Computed values

Compound; Space group; System; Method; Remark; Result
TaNb2RuN4; Pmm2; -; optB88-vdW; -; density of electronic states g(E) within roughly 0.2 eV on either side of the Fermi level 0.321 states/eV per atom
Ba2Ni2In; R-3m; under 4 GPa pressure; r²SCAN; -; lowest optical phonon frequency at Γ (imaginary shown as negative) 30.10 cm-1
Li2TiF6; P-31m; -; PET-MAD-S 1.6 (machine-learned potential); -; lowest optical phonon frequency at Γ (imaginary shown as negative) 174.0 cm-1
IrPt2Zn; P4/mmm; -; PBEsol; without LO-TO splitting; highest Γ-point phonon frequency 205 cm-1